Calculated properties

| compound | functional | remark | log10 of an upper bound on the rate constant in cm³ molecule⁻¹ s⁻¹ (100 °C, high-pressure limit) | log10 of an upper bound on the rate constant in cm³ molecule⁻¹ s⁻¹ (200 °C, high-pressure limit) | log10 of an upper bound on the rate constant in cm³ molecule⁻¹ s⁻¹ (300 °C, high-pressure limit) | log10 of an upper bound on the rate constant in cm³ molecule⁻¹ s⁻¹ (400 °C, high-pressure limit) |
|---|---|---|---|---|---|---|
| the gas-phase protolysis MoO(NH2)Cl3 + NH3 → MoO(NH2)2Cl2 + HCl | collision-limit rate theory on r2SCAN-D4//ωB97X-D3(BJ) | the same calculation in ωB97M-V missed its lab check on rates; no saddle was found, and the real rate may be far lower; a second search found a slower path, over a saddle | -13.4 | -12.7 | -12.2 | -11.8 |